HgZnTeSe [R3m] / r²SCAN+rVV10 / r2SCAN Boltzmann-transport lattice thermal conductivity κ_l along the best-conducting direction at 300 K 1.66 W/m-K
ScInS3 [I41/amd], temperature: 300 / DFT (r2SCAN) / r2SCAN Boltzmann-transport lattice thermal conductivity κ_l along the best-conducting direction at 300 K 3.86 W/m-K / isotopically pure average lattice thermal conductivity at 300 K (r2SCAN, BTE) 3.68 W/m-K / r2SCAN BTE 4ph share of heat-carrying phonon scattering at T = 300 K 6.6 % / mean free path above which phonons carry half of the heat at 300 K (Boltzmann transport, r²SCAN) 115.5 nm / lattice thermal conductivity along the a axis at 300 K from the Boltzmann transport equation with r2SCAN 3.86 W/m-K / b-axis κ_l at T = 300 K obtained by solving the BTE with the r²SCAN functional 3.86 W/m-K
SrPbTeO6 [P312], temperature: 300 / DFT (r2SCAN) / r2SCAN Boltzmann-transport lattice thermal conductivity κ_l along the best-conducting direction at 300 K 6.11 W/m-K / isotopically pure average lattice thermal conductivity at 300 K (r2SCAN, BTE) 5.25 W/m-K / r2SCAN BTE 4ph share of heat-carrying phonon scattering at T = 300 K 5.0 % / mean free path above which phonons carry half of the heat at 300 K (Boltzmann transport, r²SCAN) 41.9 nm / lattice thermal conductivity along the a axis at 300 K from the Boltzmann transport equation with r2SCAN 6.11 W/m-K / b-axis κ_l at T = 300 K obtained by solving the BTE with the r²SCAN functional 6.11 W/m-K
Cd3Zn2TeSe4 [Imm2] / r²SCAN+rVV10 / r2SCAN Boltzmann-transport lattice thermal conductivity κ_l along the best-conducting direction at 300 K 3.50 W/m-K
CaBi2Te4 [R-3m] / r²SCAN+rVV10 / r2SCAN Boltzmann-transport lattice thermal conductivity κ_l along the best-conducting direction at 300 K 2.76 W/m-K
Lu6WO12 [R-3] / DFT (r2SCAN) / r2SCAN Boltzmann-transport lattice thermal conductivity κ_l along the best-conducting direction at 300 K 5.02 W/m-K
Ba2ZnTeO6 [C2/m], temperature: 300 / DFT (r2SCAN) / r2SCAN Boltzmann-transport lattice thermal conductivity κ_l along the best-conducting direction at 300 K 1.42 W/m-K / isotopically pure average lattice thermal conductivity at 300 K (r2SCAN, BTE) 1.30 W/m-K / r2SCAN BTE 4ph share of heat-carrying phonon scattering at T = 300 K 25.7 % / mean free path above which phonons carry half of the heat at 300 K (Boltzmann transport, r²SCAN) 5.5 nm / lattice thermal conductivity along the a axis at 300 K from the Boltzmann transport equation with r2SCAN 1.31 W/m-K / b-axis κ_l at T = 300 K obtained by solving the BTE with the r²SCAN functional 1.42 W/m-K
LaWN3 [R3c] / DFT (r2SCAN) / r2SCAN Boltzmann-transport lattice thermal conductivity κ_l along the best-conducting direction at 300 K 7.80 W/m-K
Ga3BO6 [Pnma], temperature: 300 / DFT (r2SCAN) / r2SCAN Boltzmann-transport lattice thermal conductivity κ_l along the best-conducting direction at 300 K 6.12 W/m-K / isotopically pure average lattice thermal conductivity at 300 K (r2SCAN, BTE) 5.41 W/m-K / r2SCAN BTE 4ph share of heat-carrying phonon scattering at T = 300 K 6.7 % / mean free path above which phonons carry half of the heat at 300 K (Boltzmann transport, r²SCAN) 26.9 nm / lattice thermal conductivity along the a axis at 300 K from the Boltzmann transport equation with r2SCAN 4.67 W/m-K / b-axis κ_l at T = 300 K obtained by solving the BTE with the r²SCAN functional 5.14 W/m-K
AgGaSnSe4 [I-4] / r²SCAN+rVV10 / r2SCAN Boltzmann-transport lattice thermal conductivity κ_l along the best-conducting direction at 300 K 2.23 W/m-K
MgZn2S3 [Imm2], temperature: 300 / r²SCAN+rVV10 / r2SCAN Boltzmann-transport lattice thermal conductivity κ_l along the best-conducting direction at 300 K 19.64 W/m-K / isotopically pure average lattice thermal conductivity at 300 K (r2SCAN, BTE) 18.54 W/m-K / r2SCAN BTE 4ph share of heat-carrying phonon scattering at T = 300 K 10.3 % / mean free path above which phonons carry half of the heat at 300 K (Boltzmann transport, r²SCAN) 248.8 nm / lattice thermal conductivity along the a axis at 300 K from the Boltzmann transport equation with r2SCAN 19.64 W/m-K / b-axis κ_l at T = 300 K obtained by solving the BTE with the r²SCAN functional 16.74 W/m-K
LiCrGeO4 [P4122], temperature: 300 / DFT (r2SCAN) (remark: without scattering by spins) / r2SCAN Boltzmann-transport lattice thermal conductivity κ_l along the best-conducting direction at 300 K 26.69 W/m-K / isotopically pure average lattice thermal conductivity at 300 K (r2SCAN, BTE) 27.31 W/m-K / lattice thermal conductivity along the a axis at 300 K from the Boltzmann transport equation with r2SCAN 26.61 W/m-K / b-axis κ_l at T = 300 K obtained by solving the BTE with the r²SCAN functional 26.61 W/m-K / c-axis κ_lat at 300 K from first-principles Boltzmann transport (r²SCAN) 26.69 W/m-K
BaSn3S4 [P21/c], temperature: 300 / r²SCAN+rVV10 / r2SCAN Boltzmann-transport lattice thermal conductivity κ_l along the best-conducting direction at 300 K 0.74 W/m-K / isotopically pure average lattice thermal conductivity at 300 K (r2SCAN, BTE) 0.59 W/m-K / r2SCAN BTE 4ph share of heat-carrying phonon scattering at T = 300 K 23.4 % / mean free path above which phonons carry half of the heat at 300 K (Boltzmann transport, r²SCAN) 3.9 nm / lattice thermal conductivity along the a axis at 300 K from the Boltzmann transport equation with r2SCAN 0.57 W/m-K / b-axis κ_l at T = 300 K obtained by solving the BTE with the r²SCAN functional 0.46 W/m-K
CuGaSiSe4 [I-4] / DFT (r2SCAN) / r2SCAN Boltzmann-transport lattice thermal conductivity κ_l along the best-conducting direction at 300 K 8.98 W/m-K / lattice thermal conductivity enhancement on isotopic purification at 300 K (r2SCAN) 1.78 %
GeS2 [Ibam] / r²SCAN+rVV10 / r2SCAN Boltzmann-transport lattice thermal conductivity κ_l along the best-conducting direction at 300 K 18.79 W/m-K
Ba4Sb2O [I4mm] / r²SCAN+rVV10 / r2SCAN Boltzmann-transport lattice thermal conductivity κ_l along the best-conducting direction at 300 K 1.43 W/m-K
NaP2 [C2/m] / DFT (r2SCAN) / r2SCAN Boltzmann-transport lattice thermal conductivity κ_l along the best-conducting direction at 300 K 6.97 W/m-K
chalcopyrite MgSiAs2 [I-42d] / r²SCAN+rVV10 / r2SCAN Boltzmann-transport lattice thermal conductivity κ_l along the best-conducting direction at 300 K 19.88 W/m-K / isotope effect P = κ_pure/κ_nat − 1 on the lattice thermal conductivity at 300 K in vdW-corrected r2SCAN 1.12 %
HgB4O7 [Pmn21] / DFT (r2SCAN) / r2SCAN Boltzmann-transport lattice thermal conductivity κ_l along the best-conducting direction at 300 K 9.39 W/m-K
Ca5VN5 [Pbcm] / DFT (r2SCAN) / r2SCAN Boltzmann-transport lattice thermal conductivity κ_l along the best-conducting direction at 300 K 4.73 W/m-K
wurtzite-stannite Cu2CdGeS4 [Pmn21] / DFT (r2SCAN) / r2SCAN Boltzmann-transport lattice thermal conductivity κ_l along the best-conducting direction at 300 K 4.91 W/m-K
Zn3SeS2 [Imm2], temperature: 300 / DFT (r2SCAN) / r2SCAN Boltzmann-transport lattice thermal conductivity κ_l along the best-conducting direction at 300 K 21.63 W/m-K / isotopically pure average lattice thermal conductivity at 300 K (r2SCAN, BTE) 21.75 W/m-K / r2SCAN BTE 4ph share of heat-carrying phonon scattering at T = 300 K 14.9 % / mean free path above which phonons carry half of the heat at 300 K (Boltzmann transport, r²SCAN) 229.6 nm / lattice thermal conductivity along the a axis at 300 K from the Boltzmann transport equation with r2SCAN 21.63 W/m-K / b-axis κ_l at T = 300 K obtained by solving the BTE with the r²SCAN functional 19.31 W/m-K
CuPdSbS3 [P212121] / DFT (r2SCAN) / r2SCAN Boltzmann-transport lattice thermal conductivity κ_l along the best-conducting direction at 300 K 4.32 W/m-K
Ba4In2Te2Se5 [P4/mbm] / DFT (r2SCAN) / r2SCAN Boltzmann-transport lattice thermal conductivity κ_l along the best-conducting direction at 300 K 0.84 W/m-K